Calculated properties

compound & theory & result \\
\hline
trigonal CaSb$_{2}$O$_{6}$ (10$\bar{1}$2)/orthorhombic ZnGeN$_{2}$ (010) & r2SCAN+rVV10 & work of separation 1.79 J/m²; shortest distance across 1.87 Å; interface dipole -0.870 eV \\
Ge$_{1-x}$Sn$_{x}$ (x = 0.125)–Si$_{0.875}$Ge$_{0.0625}$Sn$_{0.0625}$ heterointerface on Ge$_{0.9}$Sn$_{0.1}$(001) & HSE06 + spin-orbit coupling & electron barrier from the first layer into the second -0.428 eV; hole barrier from the first layer into the second 0.481 eV; calculated first layer's gap 0.280 eV; calculated second layer's gap 0.333 eV \\